Q: What does r2SCAN give for a pair made of Al on the Ga site and Si on the Ga site in wurtzite GaN?
A: The binding energy of the complex for Al_Ga⁰ + Si_Ga⁺ -> (Al_Ga-Si_Ga)⁺ (positive if bound) is -0.03 eV.

Q: What does HSE06 give for a pair made of B on the Si site and a F interstitial in α-quartz SiO2 (P3221) (remark: B_Si–F_i(0) can rearrange into a lower defect; B_Si–F_i can rearrange into a lower defect; F_i can rearrange into a lower defect)?
A: The binding energy of the complex for B_Si⁰ + F_i⁰ -> (B_Si-F_i)⁰ (positive if bound) is 2.62 eV.

Task: estimate the r2SCAN result for Y on Ge's site next to a vacancy of O in alpha-quartz GeO2 (P3121) (remark: the host may rearrange around Y_Ge–v_O(-1); Y_Ge can rearrange into a lower defect).
Answer: binding energy of the complex for Y_Ge⁻ + V_O⁰ -> (Y_Ge-V_O)⁻ (positive if bound) 0.40 eV

Task: estimate the HSE06 result for a pair made of Lu on the Hf site and N on the O site in baddeleyite-type HfO2.
Answer: binding energy of the complex for Lu_Hf⁻ + N_O⁻ -> (Lu_Hf-N_O)²⁻ (positive if bound) -0.40 eV

Q: What does PBE0 give for F on O's site next to W on Hf's site in HfZrO4 (Pc) (an ordered alloy)?
A: The binding energy of the complex for F_O⁺ + W_Hf²⁺ -> (F_O-W_Hf)³⁺ (positive if bound) is -0.41 eV, the binding energy of the complex for F_O⁺ + W_Hf⁺ -> (F_O-W_Hf)²⁺ (positive if bound) is -0.24 eV, the binding energy of the complex for F_O⁺ + W_Hf⁰ -> (F_O-W_Hf)⁺ (positive if bound) is 0.00 eV, the binding energy of the complex for F_O⁺ + W_Hf⁻ -> (F_O-W_Hf)⁰ (positive if bound) is 0.32 eV and the binding energy of the complex for F_O⁺ + W_Hf²⁻ -> (F_O-W_Hf)⁻ (positive if bound) is 0.62 eV.

Q: What does HSE06 give for a pair made of Ti on the Si site and a C-site vacancy in 4H-SiC (P63mc)?
A: The binding energy of the complex for Fermi energy at the valence band edge (positive if bound) is 0.75 eV, the binding energy of the complex for Fermi energy at mid-gap (positive if bound) is 1.68 eV, the binding energy of the complex for Fermi energy at the conduction band edge (positive if bound) is 2.96 eV and the binding energy of the complex for neutral defects (positive if bound) is 1.95 eV.

Q: What does HSE06 give for a pair made of Ge on the Zr site and an O interstitial in monoclinic ZrO2 (P21/c)?
A: The binding energy of the complex for Ge_Zr⁰ + O_i²⁺ -> (Ge_Zr-O_i)²⁺ (positive if bound) is 0.55 eV, the binding energy of the complex for Ge_Zr⁰ + O_i⁺ -> (Ge_Zr-O_i)⁺ (positive if bound) is 0.66 eV, the binding energy of the complex for Ge_Zr⁰ + O_i⁰ -> (Ge_Zr-O_i)⁰ (positive if bound) is 0.48 eV, the binding energy of the complex for Ge_Zr⁰ + O_i²⁻ -> (Ge_Zr-O_i)²⁻ (positive if bound) is 0.39 eV and the binding energy of the complex for Ge_Zr²⁻ + O_i²⁻ -> (Ge_Zr-O_i)⁴⁻ (positive if bound) is -0.18 eV.

Q: What does HSE06 give for a pair made of C on the O site and a H interstitial in β-Ga2O3 (C2/m)?
A: The binding energy of the complex for C_O⁰ + H_i⁺ -> (C_O-H_i)⁺ (positive if bound) is 0.11 eV and the binding energy of the complex for C_O²⁻ + H_i⁺ -> (C_O-H_i)⁻ (positive if bound) is 2.52 eV.

Task: estimate the PBE0 result for a pair made of Al on the La site and Si on the La site in A-type La2O3.
Answer: binding energy of the complex for Al_La⁺ + Si_La⁺ -> (Al_La-Si_La)²⁺ (positive if bound) 0.00 eV, binding energy of the complex for Al_La⁰ + Si_La⁺ -> (Al_La-Si_La)⁺ (positive if bound) -0.06 eV and binding energy of the complex for Al_La⁰ + Si_La⁻ -> (Al_La-Si_La)⁻ (positive if bound) 0.38 eV

Task: estimate the HSE06 result for a pair made of Ca on the Al site and Zn on the Al site in α-Al2O3 (R-3c).
Answer: binding energy of the complex for Fermi energy at mid-gap (positive if bound) -0.44 eV, binding energy of the complex for Fermi energy at the conduction band edge (positive if bound) -0.44 eV and binding energy of the complex for neutral defects (positive if bound) 0.77 eV

Task: estimate the HSE06 result for a pair made of Sn on the In site and a H interstitial in zinc-blende InP.
Answer: binding energy of the complex for Sn_In⁺ + H_i⁺ -> (Sn_In-H_i)²⁺ (positive if bound) -0.29 eV and binding energy of the complex for Sn_In⁺ + H_i⁻ -> (Sn_In-H_i)⁰ (positive if bound) 0.86 eV

Q: What does HSE06 give for B on Si's site next to O on N's site in β-Si3N4 (P63/m) (remark: the host may rearrange around O_N(0))?
A: The binding energy of the complex for neutral defects (positive if bound) is 5.25 eV.

Task: estimate the HSE06 result for a pair made of a substitutional Al atom and a C interstitial in Si-I (remark: Al_Si–C_i(+1) can rearrange into a lower defect; Al_Si–C_i can rearrange into a lower defect).
Answer: binding energy of the complex for Al_Si⁻ + C_i⁺ + h⁺ -> (Al_Si-C_i)⁺ (positive if bound) 1.36 eV

Task: estimate the HSE06 result for Si on Ga's site next to a vacancy of In in InGaZnO4 (P2/m) (an ordered alloy) (remark: Si_Ga–v_In(0) can rearrange into a lower defect; Si_Ga–v_In can rearrange into a lower defect; the host may rearrange around v_In(0)).
Answer: binding energy of the complex for neutral defects (positive if bound) 1.98 eV

Q: What does PBE0 give for a vacancy of O next to interstitial H in HfSiO4 (I41/amd)?
A: The binding energy of the complex for V_O²⁺ + H_i⁺ -> (V_O-H_i)³⁺ (positive if bound) is -0.15 eV, the binding energy of the complex for V_O⁰ + H_i⁻ -> (V_O-H_i)⁻ (positive if bound) is 0.46 eV, the binding energy of the complex for V_O⁻ + H_i⁻ -> (V_O-H_i)²⁻ (positive if bound) is 0.84 eV and the binding energy of the complex for V_O²⁻ + H_i⁻ -> (V_O-H_i)³⁻ (positive if bound) is 0.61 eV.

Task: estimate the r2SCAN result for a pair made of Be on the Ga site and Si on the In site in CuAu-I ordered InGaAs2 (alloy in an ordered configuration).
Answer: binding energy of the complex for Be_Ga⁻ + Si_In⁺ -> (Be_Ga-Si_In)⁰ (positive if bound) 0.23 eV

Task: estimate the PBE0 result for a pair made of a N-on-B antisite and a N-on-B antisite in h-BN (P63/mmc).
Answer: binding energy of the complex for N_B⁺ + N_B⁺ -> (N_B-N_B)²⁺ (positive if bound) -1.19 eV, binding energy of the complex for N_B⁰ + N_B⁺ -> (N_B-N_B)⁺ (positive if bound) -0.11 eV and binding energy of the complex for N_B⁰ + N_B⁰ -> (N_B-N_B)⁰ (positive if bound) 0.08 eV

Q: What does PBE0 give for a pair made of N on the O site and a H interstitial in zincite (ZnO)?
A: The binding energy of the complex for N_O⁰ + H_i⁺ -> (N_O-H_i)⁺ (positive if bound) is 0.39 eV and the binding energy of the complex for N_O⁻ + H_i⁺ -> (N_O-H_i)⁰ (positive if bound) is 1.51 eV.

Q: What does HSE06 give for a pair made of Mg on the Ga site and a Ga-site vacancy in zinc-blende GaP (remark: Mg_Ga–v_Ga(-1) can rearrange into a lower defect; Mg_Ga–v_Ga can rearrange into a lower defect; v_Ga can rearrange into a lower defect)?
A: The binding energy of the complex for Mg_Ga⁻ + V_Ga⁰ -> (Mg_Ga-V_Ga)⁻ (positive if bound) is 0.43 eV.

Task: estimate the HSE06 result for Al on Si's site next to a vacancy of N in Si2N2O (Cmc21) (remark: Al_Si–v_N can rearrange into a lower defect; v_N(0) can rearrange into a lower defect; v_N can rearrange into a lower defect).
Answer: binding energy of the complex for Fermi energy at mid-gap (positive if bound) 1.44 eV and binding energy of the complex for neutral defects (positive if bound) 3.96 eV

Q: What does HSE06 give for a pair made of P on the Ge site and Sb on the Si site in zinc-blende SiGe (F-43m) (alloy in an ordered configuration)?
A: The binding energy of the complex for Fermi energy at the conduction band edge (positive if bound) is 0.48 eV and the binding energy of the complex for neutral defects (positive if bound) is 0.48 eV.

Task: estimate the HSE06 result for a pair made of an O-site vacancy and a H interstitial in MgO (Fm-3m).
Answer: binding energy of the complex for Fermi energy at the valence band edge (positive if bound) -0.74 eV

Task: estimate the HSE06 result for a pair made of Ge on the Y site and Zr on the Y site in cubic Y2O3 (Ia-3).
Answer: binding energy of the complex for Ge_Y⁺ + Zr_Y⁺ -> (Ge_Y-Zr_Y)²⁺ (positive if bound) -0.08 eV, binding energy of the complex for Ge_Y⁻ + Zr_Y⁺ -> (Ge_Y-Zr_Y)⁰ (positive if bound) 0.60 eV and binding energy of the complex for Ge_Y⁻ + Zr_Y⁰ -> (Ge_Y-Zr_Y)⁻ (positive if bound) 0.90 eV

Task: estimate the PBE0 result for a pair made of Al on the In site and Al on the In site in cubic In2O3.
Answer: binding energy of the complex for Al_In⁰ + Al_In⁰ -> (Al_In-Al_In)⁰ (positive if bound) -0.26 eV